With optB88-vdW//rev-vdW-DF2, we obtain for the reaction SiHCl3* → SiCl3* + H* on Si-terminated Mo3Si(110) precovered with 16.3 O per nm² (1.35 nm² cell) (remark: the same calculation in rev-vdW-DF2 missed its lab check on clean surfaces' barriers; the surface itself rearranges; counts from the reactant's rearranged layer; the top may be too high, as its layer is in a higher form than the reactant's; the search may have missed a lower arrangement of the layer; may include a further rebuilding of the surface; only an estimate, as no saddle converged; it binds differently on the clean surface; the clean surface's value is doubtful) a ΔEa,app (covered − clean), with gas-phase reference states of 1.14 eV.
With HSE06 + one-dimensional multiphonon theory, we obtain for a P substitutional on Al (P_Al) in 2H-AlN (net spin 1 μB at charge -1 and 0 μB at charge -2) (remark: one charge is never the lowest (negative U); such values missed their lab check badly, and real capture can be far faster) a direct multiphonon-emission cross section for conduction-band electron capture at room temperature, q = -1 of 1.4e-17 cm², a direct multiphonon-emission cross section for conduction-band electron capture at 150 K, q = -1 of 3.6e-18 cm², a direct multiphonon-emission cross section for conduction-band electron capture at 450 K, q = -1 of 2.5e-17 cm², an electron trapping coefficient at room temperature via direct multiphonon emission, trap charge state -1 prior to capture of 3e-10 cm³/s and an activation energy of the electron capture cross-section near 300 K, charge state -1 of 0.04 eV.